Simulation summary

When BeCN2 (space group Pna21) (element: Be) is calculated with r²SCAN, initial state alone, the mean Be 1s core-electron binding energy (CEBE) neglecting final-state effects is 108.49 eV and the site-to-site spread (max − min) of Be 1s binding energies in the initial-state approximation is 0.00 eV.